Computed values

Compound; System; Method; Remark; Stable charge state throughout the Si band gap [e]
V_O near the SiO2/Si(001) interface; 1.5 Å from interface 2 in a-SiO2, coordinated by 2 Si; HSE06; "one site in one model; shallow levels aren't counted"; 0.00
O vacancy near an interface of the HfO2/SiO2/Si(001) stack; 0.9 Å into amorphous SiO2 from interface 4, the lower (001) face of Si against SiO2, site bonded to 2 Si; TASK; "one site in one model; shallow levels aren't counted"; 0.00
near-interfacial N-DB (backed by 2 Si, H added) in the Si3N4/Si(001) stack; distance from interface 1 into the amorphous Si3N4: 3.1 Å; r2SCAN; "one site in one model; shallow levels aren't counted; a lower structure may be missing"; 0.00
V_O near the HfO2/Si(001) interface; HfO2/Si(001) interface 1 (upper Si face), 0.3 Å into the a-HfO2, site coordinated by 1 Hf and 2 Si; HSE06; "one site in one model; shallow levels aren't counted; the defect moves or rebonds away from this site; a nearby site is lower"; 0.00
a Si dangling bond (backed by two Si and one O) with added H near the interface of Al2O3 on Si(001); 0.6 Å into the Si from interface 1, the upper (001) face of Si against Al2O3; HSE06; "one site in one model; shallow levels aren't counted; a lower structure may be missing"; 0.00
interstitial O near the interface of ZrO2/SiO2 on Si(001); 3.2 Å into the amorphous ZrO2 from interface 3, the second interface of SiO2 with ZrO2, bonded to 3 Zr at charge -2; HSE06; "one site in one model; shallow levels aren't counted"; -2
O vacancy near an interface of the Hf0.5Zr0.5O2/SiO2/Si(001) stack; 1.7 Å into the amorphous SiO2 from interface 3, the second interface of SiO2 with Hf0.5Zr0.5O2, at a site bonded to 2 Si; r2SCAN; "one site in one model; shallow levels aren't counted"; 0.00
regular Si-Si bond with added 2 H near the interface of Si4O5N2 on Si(001); distance from interface 1 into the Si: 1.0 Å; r2SCAN; "one site in one model; shallow levels aren't counted"; 0.00
Si2=N• dangling bond near the Si2N2O/Si(001) interface; distance from interface 2 into the amorphous Si2N2O: 3.2 Å; TASK; "one site in one model; shallow levels aren't counted"; -1